Calculated properties

LDA gives Mg4STe3 [Cm] ((001)-plane biaxial strain: -2%) a V/N of 29.5 A^3/atom.
MGGAC predicts that Er2BiN2 [I4/mmm] (lattice fixed to that of Er2BiO2) has a total magnetic moment per atom of 1.45 μB per atom.
HSE gives Y2SnTe4 [C2/m] a lattice constant a of 16.53 Å, a length of lattice vector b of 4.397 Å, a lattice parameter c of 7.633 Å, a density ρ of 5.355 g/cm3, a mean nearest-neighbour distance of 3.066 Å and a lattice angle β of the conventional cell of 115.6 deg.
HSE predicts that Cs2PbS2O8 [R-3m] has a calculated band gap Eg of 5.89 eV.